SrAu2Al (R-3m, #166) by DFT (PBEsol) -> resistivity times mean free path, ρλ (in the basal plane) 9.348 10⁻¹⁶ Ω m², Poisson's ratio (Hill average) 0.318, longitudinal speed of sound in a polycrystal 3.301 km/s, transverse speed of sound in a polycrystal 1.707 km/s, elastic Debye temperature 199.4 K
LaRh2Si2N (I4/mmm, #139) by DFT (PBEsol) -> resistivity times mean free path, ρλ (in the basal plane) 14.96 10⁻¹⁶ Ω m², resistivity times mean free path, ρλ (along c) 15.33 10⁻¹⁶ Ω m², Poisson's ratio (Hill average) 0.308, longitudinal speed of sound in a polycrystal 6.218 km/s, transverse speed of sound in a polycrystal 3.273 km/s, elastic Debye temperature 435.9 K
W2CuNi (P4/mmm, #123) by DFT (r2SCAN) -> resistivity times mean free path, ρλ (in the basal plane) 6.909 10⁻¹⁶ Ω m², resistivity times mean free path, ρλ (along c) 11.16 10⁻¹⁶ Ω m²
Mo3Sn (P4/mmm) by DFT (r2SCAN) -> resistivity times mean free path, ρλ (in the basal plane) 7.625 10⁻¹⁶ Ω m², resistivity times mean free path, ρλ (along c) 7.330 10⁻¹⁶ Ω m²
TaPtCoAl (P4mm, #99) by DFT (r2SCAN) -> resistivity times mean free path, ρλ (in the basal plane) 12.15 10⁻¹⁶ Ω m², resistivity times mean free path, ρλ (along c) 18.05 10⁻¹⁶ Ω m²
VTaNb (P3m1), on the lattice of TiTaNb by DFT (r2SCAN) -> resistivity times mean free path, ρλ (in the basal plane) 6.787 10⁻¹⁶ Ω m², resistivity times mean free path, ρλ (along c) 5.793 10⁻¹⁶ Ω m²
Sc2SnO (R-3m, #166) by DFT (PBEsol) -> resistivity times mean free path, ρλ (in the basal plane) 9.504 10⁻¹⁶ Ω m², Poisson's ratio (Hill average) 0.280, longitudinal speed of sound in a polycrystal 5.768 km/s, transverse speed of sound in a polycrystal 3.188 km/s, elastic Debye temperature 416.6 K
TaAgAl (I4mm, #107), in the TaPtAl lattice by SOGGA -> resistivity times mean free path, ρλ (in the basal plane) 11.39 10⁻¹⁶ Ω m², resistivity times mean free path, ρλ (along c) 24.59 10⁻¹⁶ Ω m²
Pt2Ge (I4/mmm, #139), in the Pt2Si lattice by DFT (r2SCAN) -> resistivity times mean free path, ρλ (in the basal plane) 17.74 10⁻¹⁶ Ω m², resistivity times mean free path, ρλ (along c) 6.268 10⁻¹⁶ Ω m²
SrPt2Au3 (P6/mmm, #191) by DFT (PBEsol) -> resistivity times mean free path, ρλ (in the basal plane) 17.14 10⁻¹⁶ Ω m², resistivity times mean free path, ρλ (along c) 9.784 10⁻¹⁶ Ω m², Poisson's ratio (Hill average) 0.339, longitudinal speed of sound in a polycrystal 3.686 km/s, transverse speed of sound in a polycrystal 1.821 km/s, elastic Debye temperature 225.2 K
LaNiGe (I41md, #109) by DFT (PBEsol) -> resistivity times mean free path, ρλ (in the basal plane) 18.98 10⁻¹⁶ Ω m², resistivity times mean free path, ρλ (along c) 37.61 10⁻¹⁶ Ω m², Poisson's ratio (Hill average) 0.351, longitudinal speed of sound in a polycrystal 4.386 km/s, transverse speed of sound in a polycrystal 2.103 km/s, elastic Debye temperature 257.6 K
CaLa2AlO (P4/mmm, #123) by DFT (PBEsol) -> resistivity times mean free path, ρλ (in the basal plane) 20.38 10⁻¹⁶ Ω m², resistivity times mean free path, ρλ (along c) 30.49 10⁻¹⁶ Ω m², Poisson's ratio (Hill average) 0.246, longitudinal speed of sound in a polycrystal 4.912 km/s, transverse speed of sound in a polycrystal 2.853 km/s, elastic Debye temperature 328.2 K
TiZnGa (P-6m2, #187) by DFT (r2SCAN) -> resistivity times mean free path, ρλ (in the basal plane) 45.76 10⁻¹⁶ Ω m², resistivity times mean free path, ρλ (along c) 9.081 10⁻¹⁶ Ω m²
Ca2PtAuN (P4/mmm, #123) by DFT (PBEsol) -> resistivity times mean free path, ρλ (in the basal plane) 26.74 10⁻¹⁶ Ω m², resistivity times mean free path, ρλ (along c) 8.955 10⁻¹⁶ Ω m², Poisson's ratio (Hill average) 0.284, longitudinal speed of sound in a polycrystal 4.118 km/s, transverse speed of sound in a polycrystal 2.263 km/s, elastic Debye temperature 282.8 K
YHfP2 (R-3m, #166) by DFT (r2SCAN) -> resistivity times mean free path, ρλ (in the basal plane) 14.22 10⁻¹⁶ Ω m², resistivity times mean free path, ρλ (along c) 14.77 10⁻¹⁶ Ω m²
LiAgAl2 (P4/mmm, #123), in the PdAgAl2 lattice by DFT (r2SCAN) -> resistivity times mean free path, ρλ (in the basal plane) 11.83 10⁻¹⁶ Ω m², resistivity times mean free path, ρλ (along c) 9.462 10⁻¹⁶ Ω m²
Lu2SiSe (P4/mmm) by DFT (r2SCAN) -> resistivity times mean free path, ρλ (in the basal plane) 35.60 10⁻¹⁶ Ω m², resistivity times mean free path, ρλ (along c) 38.39 10⁻¹⁶ Ω m²
fcc Ca (Fm-3m, #225), +3% uniaxial deformation along [111], cell otherwise fixed by SCAN -> resistivity times mean free path, ρλ (in the basal plane) 11.99 10⁻¹⁶ Ω m², resistivity times mean free path, ρλ (along c) 13.29 10⁻¹⁶ Ω m²
Cu3Pt (I4/mmm, #139) by DFT (r2SCAN) -> resistivity times mean free path, ρλ (in the basal plane) 10.22 10⁻¹⁶ Ω m², resistivity times mean free path, ρλ (along c) 8.477 10⁻¹⁶ Ω m²
TiCuIn (P63/mmc, #194) by DFT (PBEsol) -> resistivity times mean free path, ρλ (in the basal plane) 24.49 10⁻¹⁶ Ω m², resistivity times mean free path, ρλ (along c) 4.473 10⁻¹⁶ Ω m², Poisson's ratio (Hill average) 0.294, longitudinal speed of sound in a polycrystal 5.051 km/s, transverse speed of sound in a polycrystal 2.727 km/s, elastic Debye temperature 358.5 K
Lu2S (P63mc, #186) by DFT (PBEsol) -> resistivity times mean free path, ρλ (in the basal plane) 25.74 10⁻¹⁶ Ω m², resistivity times mean free path, ρλ (along c) 26.12 10⁻¹⁶ Ω m², Poisson's ratio (Hill average) 0.294, longitudinal speed of sound in a polycrystal 3.642 km/s, transverse speed of sound in a polycrystal 1.966 km/s, elastic Debye temperature 231.2 K
NbZn2Ag (P4/mmm), on the lattice of NbAu2Ag by DFT (r2SCAN) -> resistivity times mean free path, ρλ (in the basal plane) 11.39 10⁻¹⁶ Ω m², resistivity times mean free path, ρλ (along c) 17.38 10⁻¹⁶ Ω m²
TiMo2 (P4/nmm) by DFT (PBEsol) -> resistivity times mean free path, ρλ (in the basal plane) 6.405 10⁻¹⁶ Ω m², resistivity times mean free path, ρλ (along c) 13.45 10⁻¹⁶ Ω m², Poisson's ratio (Hill average) 0.310, longitudinal speed of sound in a polycrystal 6.118 km/s, transverse speed of sound in a polycrystal 3.208 km/s, elastic Debye temperature 427.9 K
alpha-W2C (P-3m1, #164) by SG4 -> resistivity times mean free path, ρλ (in the basal plane) 8.291 10⁻¹⁶ Ω m², resistivity times mean free path, ρλ (along c) 5.737 10⁻¹⁶ Ω m²
Zr2SnN (R3m, #160) by DFT (r2SCAN) -> resistivity times mean free path, ρλ (in the basal plane) 10.60 10⁻¹⁶ Ω m²
Zr2VIn (P4/mmm, #123) by DFT (r2SCAN) -> resistivity times mean free path, ρλ (in the basal plane) 9.466 10⁻¹⁶ Ω m², resistivity times mean free path, ρλ (along c) 39.09 10⁻¹⁶ Ω m²
Mo2IrRh (P4/mmm) by DFT (r2SCAN) -> resistivity times mean free path, ρλ (in the basal plane) 7.177 10⁻¹⁶ Ω m², resistivity times mean free path, ρλ (along c) 8.482 10⁻¹⁶ Ω m²
RuNiGe (P4/nmm, #129) by DFT (PBEsol) -> resistivity times mean free path, ρλ (in the basal plane) 9.132 10⁻¹⁶ Ω m², resistivity times mean free path, ρλ (along c) 15.64 10⁻¹⁶ Ω m²
BaNi3Ga2 (P6/mmm, #191) by DFT (PBEsol) -> resistivity times mean free path, ρλ (in the basal plane) 33.34 10⁻¹⁶ Ω m², resistivity times mean free path, ρλ (along c) 7.895 10⁻¹⁶ Ω m², Poisson's ratio (Hill average) 0.296, longitudinal speed of sound in a polycrystal 4.653 km/s, transverse speed of sound in a polycrystal 2.504 km/s, elastic Debye temperature 329.9 K
LaY4 (I4/m, #87) by DFT (PBEsol) -> resistivity times mean free path, ρλ (in the basal plane) 17.42 10⁻¹⁶ Ω m², resistivity times mean free path, ρλ (along c) 10.60 10⁻¹⁶ Ω m², Poisson's ratio (Hill average) 0.260, longitudinal speed of sound in a polycrystal 3.645 km/s, transverse speed of sound in a polycrystal 2.075 km/s, elastic Debye temperature 216.9 K
HfVW (P3m1, #156), in the TiVW lattice by DFT (r2SCAN) -> resistivity times mean free path, ρλ (in the basal plane) 7.835 10⁻¹⁶ Ω m², resistivity times mean free path, ρλ (along c) 5.931 10⁻¹⁶ Ω m²
YZr2Au (P4mm, #99), in the YZr2Ni lattice by DFT (r2SCAN) -> resistivity times mean free path, ρλ (in the basal plane) 12.42 10⁻¹⁶ Ω m², resistivity times mean free path, ρλ (along c) 15.91 10⁻¹⁶ Ω m²